First-principles data

trigonal SnInAgMg (P3m1)
functional: r²SCAN+SOC
DOS near E_F (about ±0.2 eV): 0.265 states/eV per atom
average band velocity magnitude at E_F: 9.647 10⁵ m/s